Simulation summary

According to HSE06 hybrid DFT, Se on the O site in monoclinic IGZO (InGaZnO$_4$) (No. 10) (Ga and Zn ordered in rows, charge +3, spin 1/2, on the O site with 1 Ga and 3 In at a mean 2.15 Å, about C1 symmetry, nucleus: Zn with 4 O at 1.94 to 2.15 Å, 2.92 Å from the atom with the most spin) (remark: this charge is never the stable one) has a quadrupole coupling eQVzz/h of ⁶⁷Zn of 33.5 MHz, a field-gradient asymmetry η of 0.34, a net spin on the atom (in its Voronoi cell) of 0.000 electrons, a net s spin on the atom (in its PAW sphere) of -0.001 electrons, a net p spin on the atom (in its PAW sphere) of -0.001 electrons and a net d spin on the atom (in its PAW sphere) of 0.001 electrons.
At the transition-state theory on optB88-vdW//r2SCAN+rVV10 level, bis(ethylbenzene)molybdenum adsorbed on W(110) (clean surface) (1.13 nm² of surface per supercell) (remark: not checked against measurements; a lower, reacted state exists; a structure isn't fully relaxed; crowded by its periodic images; the adsorbed molecule has a nearly broken bond) shows a Arrhenius activation energy of molecular desorption (250 °C) of 3.92 eV, a log10 of the rate constant of molecular desorption in s⁻¹ (150 °C) of -28.8, a log10 of the rate constant of molecular desorption in s⁻¹ (250 °C) of -19.8, a log10 of the rate constant of molecular desorption in s⁻¹ (350 °C) of -13.8 and a log10 of the rate constant of molecular desorption in s⁻¹ (450 °C) of -9.4.
At the LAK + Boltzmann transport with a constant mean free path level, CrB-type tantalum monoboride (r2SCAN-optimized geometry with lattice parameters c < a < b) (remark: the same calculation in r2SCAN missed its lab check) shows an ordinary weak-field Hall coefficient at 295 K (negative if electron-like) (field along a) of -5.80 ×10⁻¹⁰ m³/C, an ordinary weak-field Hall coefficient at 295 K (negative if electron-like) (field along b) of -4.41 ×10⁻¹⁰ m³/C, an ordinary weak-field Hall coefficient at 295 K (negative if electron-like) (field along c) of -9.18 ×10⁻¹⁰ m³/C and an ordinary weak-field Hall coefficient at 295 K (negative if electron-like) (averaged over directions) of -6.46 ×10⁻¹⁰ m³/C.
At the HSE06 (partly with r2SCAN force constants) + T-matrix and Boltzmann transport level, Ni on Mg's site in MgO (Fm-3m) (charge +2, no free-carrier scattering) (remark: the same calculation in r2SCAN missed its lab check on dopants that give free carriers; the defect's scattering is probably a little low) shows a threshold defect concentration (lowering the lattice thermal conductivity at 300 K by 10%) of 4.6e+19 cm⁻³ and a threshold defect concentration (lowering the lattice thermal conductivity at 300 K by 50%) of 8.8e+20 cm⁻³.
At the RPBE//r2SCAN+rVV10 level, the reaction C2H3O2* + H2O → AcOH + OH* at a full inhibitor layer of acetic acid (bound by AcOH → C2H3O2* + ½ H2; 6.7 per nm²) on Cu(111) (clean surface) (1.48 nm² of surface per supercell) (remark: r2SCAN+rVV10 missed its lab check on layers' densities and losses) shows a transition-state energy (relative to the separated reactants) of 1.11 eV, a reaction energy (from the separated reactants to the adsorbed products) of 0.56 eV, a reaction energy (from the separated reactants to the separated products) of -0.18 eV and a desorption energy of the gaseous product of -0.74 eV.
At the CCSD(T)//ωB97X-D3(BJ) level, the gas-phase dissociative ionization e⁻ + Al(O)H → AlH + O⁺ + 2 e⁻ (remark: not checked against measurements) shows a thermochemical threshold energy at 0 K of 18.72 eV.
At the LAK level, orthorhombic NbRuB (No. 51) (r2SCAN-relaxed structure, b < c < a) shows a ballistic conductance per area (across the (001) plane) of 0.285 ×10¹⁵ S/m², a ballistic conductance per area (across the (100) plane) of 0.358 ×10¹⁵ S/m², a ballistic conductance per area (across the (010) plane) of 0.738 ×10¹⁵ S/m², a ballistic conductance per area (across the (110) plane) of 0.721 ×10¹⁵ S/m², a ballistic conductance per area (across the (101) plane) of 0.321 ×10¹⁵ S/m² and a ballistic conductance per area (across the (011) plane) of 0.677 ×10¹⁵ S/m².
According to RPBE ΔSCF on r2SCAN+rVV10 geometries, a Mo atom (bonded to 5 Cl, and to Al of the surface) of intact adsorbed MoCl5 on RuAl(110) (clean surface) (adsorbate coverage of 1.00 per nm²) (remark: its lab check passed, but had no case like this; its calibration, in a metal, may not carry over; at best metastable, as a reacted form is lower; about the mean of a spin-split line; less sure for a transition metal in a compound) has a core-level Mo 3d5/2 binding energy (from the Fermi level, calibrated to one measured line) of 228.59 eV.
At the r2SCAN meta-GGA level, SnO$_2$ (space group P42/mnm) with 3.12% of the Sn atoms replaced by Nb (8.6×10²⁰ cm⁻³) (periodic charge-neutral doping, pristine r2SCAN lattice constants, SOC not included) (remark: the same calculation in HSE06 missed its lab check; its carriers are neither clearly free nor bound) shows a calculated change in the band gap on doping (between the host-like band edges) of 0.116 eV.
At the HSE06 hybrid DFT level, oxygen vacancy in amorphous In–Zn–O (In:Zn = 5:1) (realization no. 5 of the 174-atom cell, electron chemical potential at the CBM, atomic reference ½O$_2$) (remark: a learned potential made the glass; not checked against measurements; corrected for the glass's own relaxation) shows a lowest formation energy plus long-range migration barrier (charge +2) of 2.11 eV.
At the r2SCAN meta-GGA level, Th at the Σ5 (001) twist grain boundary in fcc Ir (on the Ir site under the strongest compression, 1 solute/0.74 nm²) (remark: this method missed its lab check) shows a segregation energy from a substitutional site in bulk Ir (negative if bound) of 0.02 eV.
At the PBE0-D3(BJ) level, the gas-phase reaction Ti(MeCp)(OtBu)3 → Ti(MeCp)(OH)(OtBu)2 + Me2C=CH2 shows a magnitude of the transition state's imaginary frequency of 1070 cm-1, a C-H distance in the transition state (breaking bond) of 1.203 Å, a O-C distance in the transition state (breaking bond) of 2.309 Å and a O-H distance in the transition state (forming bond) of 1.530 Å.
According to r2SCAN+rVV10, Zn/Zr co-substituted wurtzite GaN with cation-site fractions of 8.33% Zn and 8.33% Zr ((0001) thin film under -2% biaxial strain, one quasirandom Ga$_{40}$Zn$_4$Zr$_4$N$_{48}$ supercell) has a mean Born effective charge of Ga (perpendicular to c) of 2.65 e, a mean Born effective charge of Ga (along c) of 2.80 e, a mean Born effective charge of Zn (perpendicular to c) of 1.86 e, a mean Born effective charge of Zn (along c) of 2.09 e, a mean Born effective charge of Zr (perpendicular to c) of 3.88 e and a mean Born effective charge of Zr (along c) of 4.33 e.
According to r2SCAN+rVV10, one He atom in amorphous Si$_{40}$C$_{44}$H$_{60}$ (SiC:H, [H] = 42 at.%) (energetically preferred site in one glass model, centered 2.12 Å from the nearest atom of the unperturbed network, closest approach He–H at 2.13 Å, guest at rest) (remark: the glass is a bond-switching model) has a harmonic wavenumber of the guest with the glass held still (highest mode) of 240 cm-1, a harmonic wavenumber of the guest with the glass held still (2nd highest mode) of 180 cm-1 and a harmonic wavenumber of the guest with the glass held still (3rd highest mode) of 100 cm-1.
According to r2SCAN on HSE06 geometries, Si on the Hf site neighboring a vacancy on the O sublattice in baddeleyite-type hafnia (charge -1, spin 1/2, on the O site with 3 Hf at a mean 2.08 Å, about C1 symmetry, nucleus: O with 1 Si at 1.70 Å and 2 Hf at 2.08 to 2.19 Å, 1.7 Å from the atom with the most spin) (remark: in a test radical the isotropic part was over 25% off the all-electron value) has an isotropic ¹⁷O hyperfine coupling a of -32.9 MHz and an axial ¹⁷O hyperfine coupling b (A∥ = a + 2b) of -6.35 MHz.
At the DFT (PBEsol) level, Tm-doped polar orthorhombic Hf$_{0.5}$Zr$_{0.5}$O$_2$ (Pca2₁) with Tm on 18.8% of cation sites and charge-compensating vacancies on 4.69% of O sites (stress-free, one Hf$_{13}$Zr$_{13}$Tm$_6$O$_{61}$ SQS, monodomain, 1 = long axis, 3 = polarization direction with fluorite as the nonpolar reference) (remark: not checked against measurements; the polar phase is strongly distorted) shows a piezoelectric constant d33 of -1.2 pm/V, a piezoelectric constant d31 of 2.1 pm/V, a piezoelectric constant d32 of -2.0 pm/V, a piezoelectric constant d15 of 3.8 pm/V, a piezoelectric constant d24 of 12.5 pm/V and a piezoelectric constant d33,f of a clamped film (along c) of -1.22 pm/V.
According to HSE06 ΔSCF on r2SCAN+rVV10 geometries, an F atom (in C2F3O2; bonded to C, and to Zr of the surface) of reacted CF3COOH (split into C2F3O2 (on Zr) and H (on O)) on hydroxylated ($\bar{1}$11) surface of monoclinic ZrO$_2$ with 4.5 bridging OH groups per nm² (adsorbate coverage of 0.75 per nm²) (remark: its lab check passed, but had no case like this; other products may be lower) has a core-level F 1s binding energy (from the vacuum level of the adsorbate-free surface, calibrated to one measured line) of 693.18 eV.
According to transition-state theory on r2SCAN+rVV10, the reaction O-H* + Ru(tmm)(CO)3 → O-Ru(CO)3(tmm·H)* (Ru(tmm)(CO)3 = tricarbonyl(trimethylenemethane)ruthenium) at a full inhibitor layer of butanethiol (bound by BuSH + OH* → C4H9S* + H2O; 2.7 per nm²) on amorphous TiO$_2$ with 4.1 OH/nm² (1.46 nm² supercell, gas pressure 10 Pa) (remark: not checked against measurements; a higher saddle may lie on the way; a surface atom is drawn up, over an unknown barrier; an unconfirmed saddle; one patch of a glass that a learned potential made; the product can fall back, so it assumes a further step that takes 1 s; with estimated vibrations) has a log10 of the net rate per site in s⁻¹, ignoring competing reactions (150 °C) of -13.7, a log10 of the net rate per site in s⁻¹, ignoring competing reactions (250 °C) of -11.7 and a log10 of the net rate per site in s⁻¹, ignoring competing reactions (350 °C) of -11.9.
According to r2SCAN+rVV10//rev-vdW-DF2, the bond scission of adsorbed Si$_3$H$_8$ that gives SiH$_3$SiH$_2$* and SiH$_3$* on the Si-terminated (111) surface of CoSi$_2$ (remark: the same calculation in rev-vdW-DF2 missed its lab check; an adsorbed state has a lower form, perhaps behind a barrier) has an activation barrier from the adsorbed reactant of 0.73 eV.
At the r2SCAN meta-GGA level, an O atom (bonded to 2 In and 2 Zn; 3.25 Å from the defect) at interstitial H (charge -1; as H on metal; nearest metals Zn at 1.6 Å, In at 1.9 Å, In at 2.4 Å, In at 3.1 Å and In at 3.2 Å) in amorphous In-Ga-Zn-O (In:Ga:Zn = 4:2:3) (remark: such values missed their lab check; a learned potential made the glass; usually not the lowest form at this charge; includes a lasting rearrangement of the glass) shows a quadrupole coupling C_Q of ¹⁷O of 2.94 MHz and a field-gradient asymmetry η of 0.40.
According to B2GP-PLYP-D3(BJ)//ωB97X-D3(BJ), the gas-phase dissociative electron attachment e⁻ + SiMe3(OEt) → SiMe2(OEt) + CH3⁻ (remark: not checked against measurements) has a thermochemical threshold energy at 0 K of 3.94 eV.
At the r2SCAN+rVV10 level, a rearranged configuration of F-bearing a-SiO$_2$ after HF adsorption at 1.4 molecules/nm² (periodic surface cell, 1.45 nm² in area) (remark: a rebuilt layer, which a real surface needn't reach; one patch of a glass that a learned potential made) shows a number of broken back bonds in the cell of 2.
At the PBE0-D3(BJ)//ωB97X-D3(BJ) level, the gas-phase dissociation Se(OH)(OEt) → Se(OEt) + OH (remark: not checked against measurements) shows a bond dissociation energy at 0 K of 2.79 eV.
According to scalar-relativistic r2SCAN, an isolated pair of neutral Li and F atoms (lowest electronic state found, positive if the F end is positive) has a dipole moment (0.25 Å apart) of 5.39 D, a dipole moment (0.3 Å apart) of 5.25 D, a dipole moment (0.35 Å apart) of 5.10 D, a dipole moment (0.4 Å apart) of 4.95 D, a dipole moment (0.45 Å apart) of 4.81 D and a dipole moment (0.5 Å apart) of 4.60 D.
At the ωB97X-D3(BJ) level, the gas-phase reaction HfI4 + cyclo[CH2SiH2CH2SiH2] → Hf(CH2SiH2CH2SiH2I)I3 (second reactant: a molecular model of a carbosilane ring of two Si; surface modeled: a low-k organosilicate) shows a Hf-I distance (reacting bond in the first reactant) of 2.64 Å, a Hf-I Mayer bond order (reacting bond in the first reactant) of 1.26, a Hirshfeld charge on the Hf in the first reactant of 0.39 e, a Si-C distance (reacting bond in the second reactant) of 1.89 Å, a Si-C Mayer bond order (reacting bond in the second reactant) of 1.03 and a Hirshfeld charge on the Si at the reaction site in the second reactant of 0.34 e.
At the HSE06 hybrid DFT level, a Si atom (bonded to 4 O at 1.56 to 1.62 Å; 1.6 Å into the amorphous SiO2 from the Si/SiO2 interface at the channel's lower face) in a stack of Al$_2$O$_3$/SiO$_2$ bilayer on (001) silicon (remark: one small model of the interface) shows an intrinsic-atomic-orbital (IAO) charge of Si (ground state) of 1.83 e.
At the harmonic transition-state theory on RPBE//rev-vdW-DF2 level, the reaction iPr-dad* → 2 CH3CH(CH3)NCH* on Al/Ni-terminated NiAl(110) (iPr-dad: 1,4-diisopropyl-1,4-diazabutadiene) shows a log10 of the forward rate constant in s⁻¹ (200 °C) of 3.1, a log10 of the forward rate constant in s⁻¹ (300 °C) of 4.8, a log10 of the forward rate constant in s⁻¹ (400 °C) of 6.0, a log10 of the backward rate constant in s⁻¹ (300 °C, per site at unit coverages) of 4.5 and a log10 of the reaction probability per collision from the gas (300 °C) of -15.2.
At the RPBE level, tetragonal Ru$_2$Al$_3$ (No. 139) (remark: not checked against measurements) shows a ballistic conductance per area (across the (001) plane) of 0.278 ×10¹⁵ S/m², a ballistic conductance per area (across the (100) plane) of 0.477 ×10¹⁵ S/m², a ballistic conductance per area (across the (110) plane) of 0.502 ×10¹⁵ S/m², a ballistic conductance per area (across the (101) plane) of 0.470 ×10¹⁵ S/m², a ballistic conductance per area (across the (111) plane) of 0.499 ×10¹⁵ S/m² and a ballistic conductance per area (mean over all planes) of 0.433 ×10¹⁵ S/m².
According to DFT (PBEsol), rock salt Al0.75Sc0.25N with Ga on 8.33% of the cation sites (stress-free, one quasi-random Al32Sc12Ga4N48 cell) (remark: the same calculation in HSE06 missed its lab check) has a calculated band gap (counting any defect levels) of 1.77 eV.
At the r2SCAN ΔSCF on r2SCAN+rVV10 geometries level, an Al atom (in AlBr2; bonded to 2 Br, and to 3 N of the surface) of the adsorbed product of the step N-H* + AlBr3 → N-AlBr2* + HBr on AlN(10$\bar{1}$0) with 1 ML of NH$_2$ on Al and 1 ML of H on N (1 ML = one per top-layer atom of that element) (adsorbate coverage of 1.08 per nm²) (remark: not checked against measurements; the product may have lower forms) shows a core-level Al 2p3/2 binding-energy shift (relative to Al bonded to 3 Br in gaseous AlBr3) of -3.62 eV, an initial-state part of the Al 2p3/2 shift (relative to Al bonded to 3 Br in gaseous AlBr3) of -2.42 eV and a final-state (screening) part of the Al 2p3/2 shift (relative to Al bonded to 3 Br in gaseous AlBr3) of -1.20 eV.
At the r2SCAN+rVV10 level, orthorhombic Pca2_1 Hf$_{0.5}$Zr$_{0.5}$O$_2$ doped with Ge on 3.12% of the cation sites, with uncompensated vacancies on 1.56% of the O sites (stress-free, one Zr$_{16}$Hf$_{15}$GeO$_{63}$ SQS, monodomain, 1 = long axis, 3 = polarization direction with fluorite as the nonpolar reference) shows a clamped-ion piezoelectric constant e33 of 0.63 C/m², an internal-strain part of the piezoelectric constant e33 of -2.25 C/m² and a clamped-ion elastic constant C33 of 427 GPa.
At the scalar-relativistic MP2 level, a two-atom system of uncharged Xe and W in free space (lowest state found, head-on (180° c.m. scattering), c.m. energies) (remark: not checked against measurements; lacks spin-orbit coupling, which matters here) shows a distance of closest approach (at 1 eV) of 2.455 Å, a distance of closest approach (at 10 eV) of 1.869 Å, a distance of closest approach (at 30 eV) of 1.594 Å and a distance of closest approach (at 100 eV) of 1.286 Å.